Computed values

Within r2SCAN+rVV10, BaMoO3 (111) [Pm-3m] grown on V6C5 (0001) [P3_112] is found to have a work of separation of 3.20 J/m², a shortest distance across of 1.96 Å and a contact potential of -1.63 eV.